At the r2SCAN+rVV10 level, CuPO2F2 (space group Cmcm) shows a volume per atom of 14.1 Å³ per atom.
According to DFT-HSE06, TlBiO2 (space group P2) has a calculated energy gap of 2.40 eV.
Measurements on GaP (F-43m) find a density of 4.13 g/cm³ (zincblende, 300 K). At the r2SCAN+D4 level, GaP shows a density ρ of 4.18 g cm⁻³ and an E_compound − E_competing phases of -446 meV/atom.
According to r2SCAN, from the optical spectrum, SrPd3B2 (space group P6/mmm) has a free-carrier plasma energy of 4.50 eV.